Computed values

| crystal | space group | system | functional | remark | result | measured |
|---|---|---|---|---|---|---|
| Si (silicon) | - | point defect Fe_Si | DD-RSH-CAM | less sure for a partly filled d or f shell; this method missed its lab check | (+1/0) level relative to the valence band maximum 0.13 eV; (+1/0) level's depth below the conduction band minimum 0.96 eV | Si (Fd-3m): defect level above the valence band 0.39 eV (for Fe, donor), defect level below the conduction band 0.75 eV (for Fe, donor, optical absorption or photoconductivity) |
| C-type Dy2O3 | - | substitutional Pd on the Dy site, Wyckoff 8a site, 6-fold coordinated by O, mean neighbour distance 2.28 Å | DFT-HSE06 | less sure for a partly filled d or f shell; a charge may not be stable; the carriers may be the host's own; the host's gap may be too narrow | (+3/+1) level relative to the valence band maximum 0.01 eV; (+3/+1) level's depth below the conduction band minimum 5.46 eV | - |
| an extra Ir atom in hydrogenated amorphous silicon carbide (SiC:H) with 42% H | - | mean over cells' lowest sites | r²SCAN+rVV10 on r²SCAN geometries | not checked against measurements; the glass is a bond-switching model; charge or spin leaves the guest in some cells | (+1/0) level relative to the valence band maximum 0.63 eV; (0/-1) level relative to the valence band maximum 1.38 eV | - |
| monoclinic gallium(III) oxide | - | point defect Ca_Ga, at the Ga site with 6 O neighbors (average distance 2.00 Å), spin moment 2 μB in the +1 charge state and 1 μB in the 0 charge state, with the 0 charge state in a metastable structure | DFT-HSE06 | - | (+1/0) level relative to the valence band maximum 0.48 eV; (+1/0) level's depth below the conduction band minimum 3.73 eV | - |
| HfO2 | P42/nmc | Ca on Hf's site | DD-RSH-CAM | - | (0/-2) level relative to the valence band maximum 2.24 eV; (0/-2) level's depth below the conduction band minimum 5.11 eV | - |
| wurtzite BeO | P63mc | Se on O's site | G₀W₀@r²SCAN + r²SCAN relaxation energies | the host's gap may be too narrow; not converged with the cell's size; not checked against measurements | (+2/+1) level relative to the valence band maximum 2.55 eV; (+1/0) level relative to the valence band maximum 2.98 eV | - |
| AlN (aluminum nitride) | - | nearest-neighbor S_N–v_Al pair, global-minimum configuration found for each charge state | DFT-r2SCAN | not checked against measurements | (0/-1) level relative to the valence band maximum 1.54 eV; pressure coefficient of the energy separation from the VBM up to the (0/-1) level 2 meV/GPa; rate of change with pressure of EC − ET for the (0/-1) level 40 meV/GPa | - |
| β-silicon nitride | - | nearest-neighbor Al_Si–Si_N pair, N site surrounded by 3 Si atoms averaging 1.74 Å away, m_tot(q = -1) = 1 μB, m_tot(q = -2) = 0 μB | DFT-r2SCAN | one charge is never the lowest (negative U); the pair isn't bound at some charges; this method missed its lab check | (-1/-2) level relative to the valence band maximum 2.87 eV; (-1/-2) level's depth below the conduction band minimum 2.12 eV | - |